Simulation summary

## strontium oxide (Pm-3m, cubic)
N12 results
relative energy (rocksalt phase = 0): 395.4 meV per atom

## TiN (P63/mmc), started as P63/mmc
RPA@r2SCAN results
relative energy (rocksalt phase = 0): 180.6 meV per atom